Simulation summary

the elementary step Al(CH3)3F* + * → Al(CH3)3* + F* on Rh(111) was studied in r2SCAN+rVV10//rev-vdW-DF2 (remark: this method puts whole depositions too far uphill; a bond is so stretched that an adsorbate may be little more than its pieces; a pose with a barely broken bond is lower; the slab's lower magnetic state isn't used), where its reaction energy (each species adsorbed separately) equals -0.09 eV.
Within r2SCAN+rVV10//rev-vdW-DF2, the elementary step NH3* + * → NH2* + H* on Mo(321) (remark: not checked against measurements) is found to have a reaction energy (each species adsorbed separately) of -1.47 eV.
Within RPBE//rev-vdW-DF2, the reaction Al(acac)Cl2* → AlCl2* + acac* on Al/Ir-terminated IrAl(110) (acac: acetylacetonate) (remark: this method puts whole depositions too far uphill) is found to have a reaction energy (each species adsorbed separately) of 0.14 eV.
The etch step *Al + *OH + HBr(g) → *Al-Br + H2O(g) (HBr turning OH into H2O) on hydroxylated Al2O3(0001) facet (alpha phase, bridge-site OH at 15.3 per nm²) (simulation cell with a 1.37 nm² cross-section parallel to the surface) was studied in RPBE//r2SCAN+rVV10 (remark: not checked against measurements), where its reaction energy (from the separated reactants to the separated products) equals 0.25 eV and its reaction energy (from the separated reactants to the separated products, at the best site found) equals 0.26 eV.
The etch step *Ru + *Cl → RuCl(g) (the Ru is an adatom, and takes Cl from the terrace) on Ru(0001) with 1.0 Cl per nm² on its terrace (1.01 nm² cell) was studied in r2SCAN+rVV10 (remark: not checked against measurements), where its reaction energy (to the adsorbed product in its lowest form found) equals 0.06 eV.
Within RPBE//rev-vdW-DF2, the reaction HCO* → CH* + O* on Ir(111) precovered with 5.8 CH per nm² (1.03 nm² cell) (remark: not checked against measurements) is found to have a reaction energy (each species adsorbed separately) of 0.36 eV.
Within rev-vdW-DF2, CHCHCCHCHC(ads) → CHCCHCHC(ads) + CH(ads) on Ni(111) (remark: not checked against measurements) is found to have a reaction energy (each species adsorbed separately) of -0.20 eV.
Within HSE06-D3(BJ)//r2SCAN+rVV10, the reaction [C4H10O3P]H* + Hf(NEtMe)4 → [C4H10O3P]Hf(NEtMe)3* + HNEtMe (Hf(NEtMe)4 = tetrakis(ethylmethylamido)hafnium) at a full inhibitor layer of butylphosphonic acid (bound by BuPO3H2 + OH* → PC4H10O3* + H2O; 3.3 per nm²) on a-HfO2 slab with 6.7 surface OH per nm² (cell footprint 1.19 nm²) (remark: not checked against measurements; one patch of a glass that a learned potential made) is found to have a reaction energy (from the separated reactants to the adsorbed products) of -1.32 eV and a reaction energy (from the separated reactants to the separated products) of -0.84 eV.
The reaction MoO2Cl2 → MoO2Cl* + Cl* at a full inhibitor layer of aniline (bound by aniline → C6H6N* + ½ H2; 2.0 per nm²) on clean Co(0001) (cell footprint 1.47 nm²) was studied in optB88-vdW//r2SCAN+rVV10 (remark: not checked against measurements; the inhibitors move aside, over an unknown barrier), where its reaction energy (from the separated reactants to the adsorbed products) equals -2.82 eV.
Within rev-vdW-DF2//r2SCAN+rVV10, the reaction Ru(chd)(CO)3 → Ru(chd)(CO)2* + CO* (Ru(chd)(CO)3 = tricarbonyl(1,3-cyclohexadiene)ruthenium) at a full inhibitor layer of bis(dimethylamino)dimethylsilane (bound by SiMe2(NMe2)2 → SiC4H12N* + C2H6N*; 1.1 per nm²), less one molecule per cell, on bare TiN(100) (1.78 nm² cell) (remark: not checked against measurements) is found to have a reaction energy (from the separated reactants to the adsorbed products) of -0.14 eV.
Within optB88-vdW//rev-vdW-DF2, cyclo[CH2CH2CH2CHCH]* to cyclo[CH2CH2CHCHCH]* + H* over Ni-terminated δ-Ni2Si(100) (axes b < a < c) (remark: not checked against measurements) is found to have a reaction energy (each species adsorbed separately) of 0.47 eV.
the decomposition of SiBrCH3* to CH3* + SiBr* on the Si-terminated (10-11) facet of hexagonal-phase MoSi2 was studied in r2SCAN+rVV10//rev-vdW-DF2 (remark: not checked against measurements), where its reaction energy (each species adsorbed separately) equals -0.25 eV.
Within r2SCAN+rVV10, the reaction Zn-O + HF → Zn-F + H-O of one molecule with one Zn-O bond in a-InGaZnO4 (at one 1.97 Å bond picked as typical, with the attacked Zn bonded to 5 O, and the leaving O to 1 Ga, 1 Zn and 1 In at angles of 99° and 126° to the bond) (remark: this method missed its lab check on reaction energies; a learned potential made the glass; other bonds change too; the search is unsure in glasses with a metal; the molecule falls apart with no barrier; the attacked bond doesn't fully break; includes a lasting rearrangement of the glass) is found to have a reaction energy (from the free gas and the empty glass, negative if favourable) of -0.23 eV.
Within RPBE//r2SCAN+rVV10, the reaction PH2* → PH* + H* (decomposition of an adsorbed fragment; the group's H moves to a surface C atom that is bonded to its site) at two bonded surface atoms (Si-PH2 and bare C) on otherwise H-terminated 4H-SiC(11-20) (cell cross-section 1.07 nm² parallel to the surface) (remark: not checked against measurements) is found to have a reaction energy of -0.77 eV.
the reaction Al(N(CH3)2)(C2H5)2* → Al(N(CH3)2)(C2H5)* + C2H5* on Al-terminated Al3Ti(110) was studied in RPBE//rev-vdW-DF2 (remark: this method puts whole depositions too far uphill), where its reaction energy (each species adsorbed separately) equals -0.35 eV.
the dissociation step MoO(OH)N(ad) → MoON(ad) + OH(ad) on β-Mo2N(001) with mixed Mo/N termination was studied in optB88-vdW//rev-vdW-DF2 (remark: this method puts whole depositions too far uphill), where its reaction energy (each species adsorbed separately) equals 0.69 eV.
Within r2SCAN+rVV10//rev-vdW-DF2, the reaction Ta(CH3NCH2)* → Ta* + CH3NCH2* on N-terminated ε-TaN(10-11) (remark: this method puts whole depositions too far uphill) is found to have a reaction energy (each species adsorbed separately) of 0.35 eV.
Within rev-vdW-DF2//r2SCAN+rVV10, the reaction GeH3* → GeH2* + H* (decomposition of an adsorbed fragment; the group's H moves to a surface Si atom that is three or more bonds from its site, and its Ge atom bonds to a surface Si atom that is two bonds from its site) at the two atoms of one dimer (Si-GeH3 and Si-H) on otherwise clean Si(001)-(2×1) with one subsurface P atom directly below the reaction site (cell cross-section 2.36 nm² parallel to the surface) (remark: not checked against measurements; a bare dimer is flat rather than buckled in some state) is found to have a reaction energy of -0.88 eV and a reaction energy (to the product, at the best site found) of -1.15 eV.
The reaction HfCl4 → HfCl3* + Cl* on disordered RuO2 layer on Ru(0001), with 3.8 OH per nm² (a model of ruthenium's native oxide) (cell footprint 1.57 nm²) was studied in r2SCAN+rVV10 (remark: not checked against measurements; a structure isn't fully relaxed; one patch of a glass that a learned potential made), where its reaction energy (from the separated reactants to the adsorbed products) equals -2.77 eV.
Within rev-vdW-DF2//r2SCAN+rVV10, the reaction OH* + Si(nBu)(OH)3 → C4H11O3Si* + H2O (Si(nBu)(OH)3 = butyltrihydroxysilane) on a-SiO2 slab with 4.1 surface OH per nm² (cell footprint 1.45 nm²) (remark: not checked against measurements; one patch of a glass that a learned potential made; the reference surface relaxed to a lower form; the slab has a lower form) is found to have a reaction energy (from the separated reactants to the adsorbed products) of -0.78 eV, a reaction energy (from the separated reactants to the separated products) of -0.57 eV and a desorption energy of the gaseous product of 0.21 eV.
the Langmuir–Hinshelwood step Al(CH3)(a) + H(a) → Al(a) + CH4(a) on the (110) face of W was studied in RPBE//rev-vdW-DF2 (remark: this method puts whole depositions too far uphill), where its reaction energy (each species adsorbed separately) equals 0.78 eV.
Within r2SCAN+rVV10//rev-vdW-DF2, the reaction Ti(N(CH3)2)2(Cp)* → Ti(N(CH3)2)(Cp)* + N(CH3)2* on Al-terminated γ-TiAl(110) (remark: this method puts whole depositions too far uphill; the energy of spin polarization is rev-vdW-DF2's; the slab's lower magnetic state isn't used) is found to have a reaction energy (each species adsorbed separately) of -0.26 eV.
Within RPBE//rev-vdW-DF2, the reaction AlCl* → Al* + Cl* on Al-terminated θ-CuAl2(001) (remark: this method puts whole depositions too far uphill) is found to have a reaction energy (each species adsorbed separately) of -0.35 eV.
The reaction Hf(NMe2)4 → Hf(NMe2)3* + NMe2* (Hf(NMe2)4 = tetrakis(dimethylamido)hafnium) at a full inhibitor layer of acetic acid (bound by AcOH + OH* → C2H3O2* + H2O; 4.1 per nm²) on a-MoO3 surface (4.1 OH nm⁻²) representing the native oxide of molybdenum (cell footprint 1.46 nm²) was studied in HSE06-D3(BJ)//r2SCAN+rVV10 (remark: not checked against measurements; a structure isn't fully relaxed; one patch of a glass that a learned potential made; other bonds change too; the reference layer relaxed to a lower form), where its reaction energy (from the separated reactants to the adsorbed products) equals -0.84 eV.